DFT results

We ran rVV10 on C14H12N2O4 in P-1 (at p = 6 GPa) and found that its min. optical phonon freq. at Γ (imag. as negative) is 88.97 cm-1. When HfAuCu4 in F-43m is calculated with PET-MAD-S 1.6 (machine-learned potential), the min. optical phonon freq. at Γ (imag. as negative) is 107.6 cm-1. When C5H8NO3PS in P21/c (at 1.5 GPa) is calculated with HSE06+D3(BJ), the min. optical phonon freq. at Γ (imag. as negative) is 60.79 cm-1. When C2H4Sb4 in Cc (at 4.5 GPa) is calculated with rVV10, the min. optical phonon freq. at Γ (imag. as negative) is 57.78 cm-1. When Ca2PdH4 in I4/mmm is calculated with SOGGA11, the min. optical phonon freq. at Γ (imag. as negative) is 111.0 cm-1. We ran WC on FeGaAl in I4mm and found that its min. optical phonon freq. at Γ (imag. as negative) is 210.7 cm-1. When Pb3TaHf2O9 in P-3m1 is calculated with MACE-MPA-0 (machine-learned potential), the min. optical phonon freq. at Γ (imag. as negative) is -55.97 cm-1. We ran MACE-MPA-0 (machine-learned potential) on NaGaO2 in P6_3/mmc and found that its min. optical phonon freq. at Γ (imag. as negative) is -128.3 cm-1. When CdSn4Se5 in I4/m is calculated with PET-OMAD-S (machine-learned potential), the min. optical phonon freq. at Γ (imag. as negative) is 27.48 cm-1. We ran HSE06 on SrPdCuZn in R3m and found that its min. optical phonon freq. at Γ (imag. as negative) is 67.97 cm-1. When YAuSi in P6_3/mmc is calculated with HSE06, the min. optical phonon freq. at Γ (imag. as negative) is -46.18 cm-1. We ran PBEsol on SrReF6 in R-3m and found that its min. optical phonon freq. at Γ (imag. as negative) is -53.97 cm-1. When ZrPt6Al in P4/mmm is calculated with MACE-MPA-0 (machine-learned potential), the min. optical phonon freq. at Γ (imag. as negative) is 79.47 cm-1. When MoZn2 in Cmcm is calculated with PET-OMat-S (machine-learned potential), the min. optical phonon freq. at Γ (imag. as negative) is 115.0 cm-1. When PbMg7S6Se2 in P3m1 is calculated with SevenNet-l3i5 (machine-learned potential), the min. optical phonon freq. at Γ (imag. as negative) is 12.86 cm-1. When C6H4ClNO2 in P1 is calculated with HSE06+D3(BJ), the min. optical phonon freq. at Γ (imag. as negative) is 60.94 cm-1.